| crystal | symmetry | system | theory | result |
|---|---|---|---|---|
| alpha-quartz silica (0001) | - | slab thickness = 9.2 Å | DFT (PBE) | mean distance to the closest neighbouring atom 1.599 angstrom; extent of the slab's atomic coordinates along the surface normal 8.428 angstrom; shortest interatomic distance 1.527 angstrom |
| thallium indium disulfide-II (112̄0) | - | slab thickness = 5.8 Å | DFT (PBEsol) | electron affinity 4.0 eV |
| AuCu | - | slab cut parallel to the (110) plane, thickness of about 10 Å, with substitution of the outermost Au by Zn | DFT (PBE) | work function 4.3 eV |
| KCaCO₃F (112̄0) | #187 | slab thickness = 10.3 Å | DFT (PBE) | calculated Eg 4.0 eV |
| tungsten disulfide | #194 | 2D sheet, 2 layers thick | PBE+D3(BJ) | cleaving energy 0.6 J m-2 |
| WMoS3Se | P3m1 | neutral Mo vacancy, 24-atom cell | PBE+D3(BJ) | average outward movement of the atoms coordinating the defect site -0.001 angstrom; displacement d_max of the most displaced host atom 0.037 angstrom |
| Pb₃SSeTe | #156 | - | HSE06@PBE | calculated Eg 0.7 eV |
| Ge2SSe | P21/m | sheet, 1 layer | HSE06@PBE | electron affinity 3.1 eV |